Simulation summary

According to G0W0 from r²SCAN, Rb4ZnP2 (space group R-3m) has an n-type Fermi surface complexity factor Nv*K* from G0W0 of 1, a me* (G0W0, lightest direction) of 0.28 m0, a maximum eigenvalue of the G0W0 electron effective mass tensor of 0.31 m0, an assured Nv*K* for electrons from one-shot GW of 1 and an assured DOS mass md* for electrons from G₀W₀ of 0.29 m0.